Crystal & Space group & Method & Remark & Electron effective mass [m₀] \\
\hline
MgCd4S2Te3 & R3m & r²SCAN & - & 0.13 \\
TeP2O6ClF & P3 & HLE16 & doubtful & 3.14 \\
CaPb4TeSe4 & I4/m & r²SCAN & - & 0.21 \\
indium gallium aluminum arsenide (InGaAl4As6) & Cm & r²SCAN-L & - & 0.11 \\